Simulation summary

Dilute-limit Y incorporation in Zr3N2 (R-3c, rhombohedral) was studied in r²SCAN, where its solution energy of Y on the Zr site equals 0.66 eV, its enthalpy of solution of Y substituting for Zr at the solubility limit equals 0.98 eV and its volume change per Y atom substituting for Zr equals 4.6 Å3.